First-principles data

Ag1 Cu2 Ga1 S4 in Pmn2_1, no. 31, Zn on the Ga site, 1-in-4 replacement | SG4 | density of states N(E) averaged over approximately EF ± 0.4 eV: 0.678 states/eV per atom
Ag3 S3 Te1 in P2_1/m, no. 11 | MS-B86bl | density of states N(E) averaged over approximately EF ± 0.4 eV: 0.215 states/eV per atom
Hf4 P1 Si1 in P4/mcc, no. 124, vanadium on the Hf site, 1-in-16 replacement | HSE06 | density of states N(E) averaged over approximately EF ± 0.4 eV: 0.339 states/eV per atom
TaNb5As2P4 in Cm, neutral As vacancy (site 2 of 2), 36-atom cell | HSE06 | density of states N(E) averaged over approximately EF ± 0.4 eV: 0.253 states/eV per atom
alpha-elemental tin, substitutional Mo atom, 1-in-32 replacement | r2SCAN (remark: doubtful: the average over energy may be far from the value at the Fermi level itself, and can even change the other way) | density of states N(E) averaged over approximately EF ± 0.4 eV: 0.097 states/eV per atom | DOS spin polarization near EF: 32.55 %
Hf10Ge7 in P-31m, neutral Hf vacancy (site 3 of 3), 34-atom cell | PBEsol | density of states N(E) averaged over approximately EF ± 0.4 eV: 0.576 states/eV per atom
In1 Sn1 Zn1 in F-43m, no. 216, Al on the Zn site, 1-in-8 replacement | PBEsol | density of states N(E) averaged over approximately EF ± 0.4 eV: 0.452 states/eV per atom
Cu9 Hf1 Mg2 in R-3m, no. 166 | WC | density of states N(E) averaged over approximately EF ± 0.4 eV: 0.481 states/eV per atom